{"compound": "α-cristobalite SiO2(101) with 4.9 single silanols per nm²", "system": "reaction O-As(NMe2)2* + H2O → O-As(NMe2)(OH)* + HNMe2 (co-reactant's ligand exchange; following O-H* + As(NMe2)3 → O-As(NMe2)2* + HNMe2; the grafted As is bonded to one O of the surface), 1.63 nm² cell", "method": "HSE06-D3(BJ)//r²SCAN+rVV10", "remark": "not checked against measurements; includes a rearrangement after desorption", "energy change on desorption of the product molecule (adsorbed → gas) [eV]": -0.32}
{"compound": "OH/NH-terminated β-Si₃N₄(0001) (6.0 OH/nm², 6.0 NH/nm²)", "system": "etch step (*N)2(*NH)Si(OH) + HF(g) + H2O(g) → (*N)(*NH)SiF(OH) + *NH + H2O(g) (HF breaking the Si-N back bond (to *N), with H2O as the proton's relay), in-plane cell area of 1.50 nm²", "method": "HSE06-D3(BJ)//r²SCAN+rVV10", "remark": "not checked against measurements; a better way to the gas may need less; the surface is metastable, as it has a lower form", "energy required to desorb the volatile reaction product [eV]": 0.50}